First-principles data

Crystal & Symmetry & System & Functional & Remark & Result \\
\hline
Ti4InSnC2 & P-6m2 & Mg substituting for In, 1 in 4 & PBEsol+DMFT & - & largest lasting moment of a d shell in the paramagnet 0.086 μB; largest instantaneous moment of a d shell 1.580 μB \\
Cd3ZnS3Te & R3m & (11-20) surface, 8.3 Å film & DFT-r2SCAN & - & ionization potential 6.29 eV \\
Co$_6$BGe$_2$ & P$\bar{6}$2m, no. 189 & Zn substitutional on Ge ($\mathrm{Zn_{Ge}}$), 1/6 substitution & DFT-PBEsol & - & substitution energy 0.70 eV \\
La-Ir-Sn compound LaIrSn & P$\bar{6}$2m, no. 189 & (10$\bar{1}$0) surface plane, slab thickness = 6.4 Å & r²SCAN+SOC & doubtful: it includes the strain energy of another functional's geometry & surface energy 1.14 J/m2 \\
Ni$_4$TiZrHfAs$_2$P$_2$ & Pm, no. 6 & - & DFT-r2SCAN & doubtful: the average over energy may be far from the value at the Fermi level itself, and can even change the other way & density of states within about 0.4 eV of the Fermi level 0.347 states/eV per atom \\
1T-PtTe$_2$ & - & Na substitutional on Pt ($\mathrm{Na_{Pt}}$), 1/9 substitution & PET-OMat-S (machine-learned potential) & - & substitution energy 1.35 eV \\
Co-In compound CoIn$_2$ & Fddd, no. 70 & (1 0 0) surface plane, slab thickness = 6.4 Å & DFT-PBEsol & - & calculated band gap 0.00 eV \\
barium gold silicide (BaAu$_3$Si) & R3m, no. 160 & (11$\bar{2}$0) surface plane, slab thickness = 10.1 Å & DFT (LDA) & doubtful: it includes the strain energy of another functional's geometry & surface energy 1.25 J/m2 \\
Cs2TeCl4Br2 & I4/mmm & - & r²SCAN+SOC & doubtful: it includes the strain energy of another functional's geometry & formation energy -1.47 eV/atom \\
Mg-Sc-Ir-Ga compound MgScIr$_4$Ga$_2$ & P4/mmm, no. 123 & neutral Ir on the Ga site ($\mathrm{Ir_{Ga}}$) (site 1 of 2), 32 atoms per supercell & r²SCAN+SOC & - & density of states within about 0.4 eV of the Fermi level 0.327 states/eV per atom \\
KLuO2 & R-3m & (11-20) surface, 6.7 Å film & GAM & - & ionization potential 3.75 eV \\
SnHfS$_2$Te$_2$ & P2/m, no. 10 & free-standing 2D crystal, number of layers: 2 & DFT (LDA) & - & density of states within about 0.2 eV of the Fermi level 0.155 states/eV per atom \\
scandium zirconium selenide (ScZrSe$_3$) & P$\bar{6}$c2, no. 188 & - & DFT (LDA) & - & density of states within about 0.4 eV of the Fermi level 0.323 states/eV per atom \\
SnPO$_3$F & P2$_1$/c, no. 14 & free-standing 2D crystal, 1 monolayer & TASK & - & electron affinity 1.36 eV \\
ordered Sn$_{0.2}$Ge$_{0.4}$Si$_{0.4}$ & C2/m, no. 12 & (1 0 0) surface plane, H-passivated thin film, t = 10.1 Å & MACE-MPA-0 (machine-learned potential) & - & surface energy relative to the bulk and H2 molecules 0.184 J/m² \\
LuNaPo$_2$ & R$\bar{3}$m, no. 166 & (11$\bar{2}$0) surface plane, slab thickness = 8.8 Å & DFT-PBEsol & - & electron affinity 3.36 eV \\